DFT results

| compound | space group | case | functional | energy of filled surface states above the top of the valence band [eV] | azimuthally averaged tensile surface stress [N/m] |
|---|---|---|---|---|---|
| (01-12) norsethite barium magnesium carbonate surface | R-3m, No. 166 | top layer O, then C, 2 O and BaMg | r2SCAN | 0.66 | -0.2 |